Simulation summary

aqueous [Sc(C2H4NO2)(OH)(H2O)4]⁺ (pentagonal bipyramidal, singlet, ligand bound by 1 amine N and 1 carboxyl O; ligand, in any protonation state: glycinate) was studied in B3LYP-D4/C-PCM with no outer waters, where its highest harmonic vibrational frequency equals 3845 cm^-1.
the [Ge(C9H6NO)(OH)3] species in an aqueous medium (trigonal bipyramidal, singlet, ligand bound by 1 phenolic O and 1 ring N; ligand, in any protonation state: 8-hydroxyquinolinate) was studied in B3LYP-D4/C-PCM with no outer waters, where its highest harmonic vibrational frequency equals 3799 cm^-1.
the [Cu(C5H8NO2)(H2O)4]⁺ cation in water (octahedral, doublet, ligand bound by 1 amine N and 1 carboxyl O; ligand, in any protonation state: L-prolinate) was studied in B3LYP-D4/C-PCM with no outer waters, where its highest harmonic vibrational frequency equals 3848 cm^-1.
[La(C2H7O7P2)(H2O)7]²⁺(aq) (capped square antiprismatic, singlet, ligand bound by 2 phosphoryl O, protonated at alcohol O and phosphoryl O ×3; ligand, in any protonation state: 1-hydroxyethane-1,1-diphosphonate) was studied in B3LYP-D4/C-PCM with no outer waters, where its highest harmonic vibrational frequency equals 3841 cm^-1.
the [Sr(C6H6O7)(H2O)6] species in an aqueous medium (dodecahedral, singlet, ligand bound by 2 carboxyl O, protonated at alcohol O and carboxyl O; ligand, in any protonation state: citrate) was studied in B3LYP-D4/C-PCM with no outer waters, where its highest harmonic vibrational frequency equals 3852 cm^-1.
the [Au(C2H3O2)2(H2O)2]⁺ cation in water (square planar, singlet, ligand bound by 2 carboxyl O; ligand, in any protonation state: acetate) was studied in B3LYP-D4/C-PCM with no outer waters, where its highest harmonic vibrational frequency equals 3695 cm^-1.
[Ga(C2H3N3)2(OH)(H2O)3]²⁺(aq) (octahedral, singlet, ligand bound by 2 ring N, protonated at ring N ×2; ligand, in any protonation state: 1,2,4-triazole) was studied in B3LYP-D4/C-PCM with no outer waters, where its highest harmonic vibrational frequency equals 3814 cm^-1.
Within B3LYP-D4/C-PCM with no outer waters, aqueous [Cu(NO3)(OH)(H2O)4] (octahedral, doublet, ligand bound by 1 O; ligand, in any protonation state: nitrate) is found to have a highest harmonic vibrational frequency of 3843 cm^-1.
the [Ag(NO3)(OH)]⁻ anion in water (linear, singlet, ligand bound by 1 O; ligand, in any protonation state: nitrate) was studied in B3LYP-D4/C-PCM with no outer waters, where its highest harmonic vibrational frequency equals 3797 cm^-1.
Within B3LYP-D4/C-PCM with no outer waters, [Fe(C7H6N2)(H2O)5]³⁺(aq) (octahedral, sextet, ligand bound by 1 ring N, protonated at ring N; ligand, in any protonation state: benzimidazole) is found to have a highest harmonic vibrational frequency of 3808 cm^-1.
[Ru(C3H4N2)2(H2O)4]²⁺(aq) (octahedral, singlet, ligand bound by 2 ring N, protonated at ring N ×2; ligand, in any protonation state: pyrazole) was studied in B3LYP-D4/C-PCM with no outer waters, where its highest harmonic vibrational frequency equals 3811 cm^-1.
Within B3LYP-D4/C-PCM with no outer waters, the [Cr(C2H4NO2)2(H2O)2]⁺ cation in water (octahedral, quartet, ligand bound by 2 amine N and 2 carboxyl O; ligand, in any protonation state: glycinate) is found to have a highest harmonic vibrational frequency of 3804 cm^-1.